Calculated properties

| Formula | Space group | System | Functional | Polarised reflectance contrast ΔR at 1550 nm [points] |
|---|---|---|---|---|
| K4Cd6As5 | I4/mmm | wavelength: 1550, thickness: 10 | r2SCAN | 30 |
| Ca2HfN2H | P-3m1 | wavelength: 1550, thickness: 10 | r2SCAN | 35 |